Formula & Case & Functional & Remark & d_min(Cl_molecule–C_inhibitor) [angstrom] & Δz of the precursor's Si from the undisturbed layer's top heavy atom, positive above it [angstrom] & q_Bader of the adsorbed molecule [e] \\
\hline
clean W(110) surface & Si2Cl6 adsorbed on a full inhibitor layer of butanethiol (bound by BuSH → C4H9S* + ½ H2; 6.1 per nm²), less one molecule per cell,, 1.48 nm² cell & r2SCAN+rVV10 & the reference layer relaxed to a lower form & 3.32 & 1.5 & 0.01 \\